Task: estimate the r2SCAN+rVV10 result for the reaction OH* + phenol → OPh* + H2O (surface group's replacement) on hydroxylated α-cristobalite SiO₂(101) (single silanols, 4.9 OH/nm²) (computational cell spanning 1.63 nm^2).
Answer: zero-point correction to the activation barrier (from the adsorbed state) -0.11 eV, zero-point correction to the transition-state energy (relative to the separated reactants) -0.07 eV, zero-point correction to the adsorption energy before reaction 0.04 eV and zero-point correction to the reaction energy (from the separated reactants to the separated products) -0.06 eV